* LuNiGa$_{5}$ (P4/mmm), (001) plane strained biaxially by +3%: DFT-r2SCAN volume 17.3 Å³ per atom